DFT results

H-terminated Ge(110) (one H per top Ge) with 26.5 O per nm² adsorbed, reaction 1/2 O2(g) → O(surface), cell area 1.36 nm² by RPBE//r2SCAN+rVV10 (remark: r2SCAN+rVV10 missed its lab check on metals; a rebuilt layer, which a real surface needn't reach) -> mean reaction energy between zero coverage and this coverage -2.15 eV, avg. reaction energy, initial coverage 17.7 nm⁻², final coverage as stated -2.03 eV